Computed values

* a single Mg adatom at a B step (with a triangular microfacet) of Al(111): RPBE adsorption energy difference between the foot of the step and the terrace (step minus terrace, negative if the step is favored) -0.571 eV
* adsorbed W monomer at a type-B step (triangular microfacet) on Os(0001): RPBE adsorption energy difference between the foot of the step and the terrace (step minus terrace, negative if the step is favored) -0.656 eV